Calculations on CuTaS2 (space group P-3m1, trigonal) with r²SCAN yield a ρ of 7.24 g/cm3, a decomposition energy (negative if stable) of 332 meV per atom, a cohesive energy of the solid of 5.07 eV atom⁻¹ and an electronic density of states at the Fermi level N(E_F) of 0.42 per eV per atom. With r²SCAN, we obtain for Ta48CrSi15 (space group P1, triclinic) a ρ of 14.11 g/cm3, a decomposition energy (negative if stable) of 48 meV per atom, a cohesive energy of the solid of 7.52 eV atom⁻¹ and an electronic density of states at the Fermi level N(E_F) of 0.56 per eV per atom.